Calculated properties

- ScHf3B2BiS (P3m1): DFT (r2SCAN) formation energy from the elements -0.94 eV per atom
- Ag1 Cu1 O2 (#10): r2SCAN+U modulus of elasticity in shear 18 GPa, tensile modulus 51 GPa
- germanium(IV) oxide (GeO$_{2}$) (#87): hybrid DFT (HSE06) theoretical band gap 5.05 eV [expt.: GeO2 (rutile, P42/mnm): band gap = 4.6 eV]
- Ge1 Nb2 (#64): DFT (r2SCAN) modulus of elasticity in shear 58 GPa, tensile modulus 158 GPa